Calculated properties

monoclinic HfO2 in P21/c, interstitial F, net spin 1 μB at charge 0 and 0 μB at charge -1, in a metastable form at charge -1
functional: DFT-r2SCAN
remark: such values missed their lab check
effective phonon energy ħΩ in charge state 0, along the 0/-1 configuration coordinate: 25 meV
Franck–Condon energy EFC in final charge state -1, from the ground-state geometry of initial charge state 0: 1.70 eV
HR factor, q = -1, starting at the q = 0 geometry: 53
effective phonon energy ħΩ in charge state -1, along the 0/-1 configuration coordinate: 28 meV
spectral width of the emission at T = 0 K (e⁻ capture, initial q = 0): 0.61 eV